[r2SCAN with semicore states] amorphous InGaZnO4 generated with a cooling rate of 3 K/ps, Ga atom (bonded to 4 O at 1.86 to 1.97 Å), defect-free, quenched sample 5 (remark: such values missed their lab check; a learned potential made the glass; the sign means little, as η is near 1): ⁷¹Ga quadrupole coupling constant (C_Q) = -30.1 MHz
[DFT (r2SCAN)] amorphous-phase Ga2O3, Ga atom (neighbours O at 1.87, 1.88, 1.92, 1.94 and 2.22 Å; nearest metal Ga at 2.81 Å; 2.31 Å from the defect) at an O vacancy (charge +2; the missing O was bonded to 3 Ga; nearest metals Ga at 2.2 Å, Ga at 2.3 Å, Ga at 2.7 Å, Ga at 3.3 Å and Ga at 3.8 Å) (remark: such values missed their lab check; a learned potential made the glass): ⁷¹Ga quadrupole coupling constant (C_Q) = 27.0 MHz, electric field gradient asymmetry parameter = 0.36
[HSE06 on r2SCAN geometries] a-In–Ga–Zn–O with cation ratio In:Ga:Zn = 2:2:1, Ga atom (bonded to 4 O; 3.49 Å from the defect) at interstitial H (charge -1; as a hydroxyl; nearest metals Zn at 2.3 Å, Ga at 2.4 Å, Ga at 2.4 Å, In at 2.8 Å and In at 2.9 Å) (remark: such values missed their lab check; a learned potential made the glass; it may ionize in a larger cell; metals trap two of the electrons, and in HSE06 such forms are almost never as stable as charge +1): ⁷¹Ga quadrupole coupling constant (C_Q) = 29.9 MHz
[DFT (r2SCAN)] a-In–Ga–Zn–O with cation ratio In:Ga:Zn = 5:1:6, Ga atom (neighbours O at 1.82, 1.82 and 1.82 Å; H at 1.66 Å; nearest metal Zn at 3.10 Å; 1.66 Å from the defect) at an O vacancy holding two H (charge 0; as two H on metals; the missing O was bonded to 2 In and 1 Ga; nearest metals Ga at 1.8 Å, In at 2.1 Å, Zn at 3.0 Å, In at 3.2 Å and Zn at 3.4 Å) (remark: such values missed their lab check; a learned potential made the glass; includes a lasting rearrangement of the glass; the sign means little, as η is near 1): ⁷¹Ga quadrupole coupling constant (C_Q) = 13.9 MHz, electric field gradient asymmetry parameter = 0.92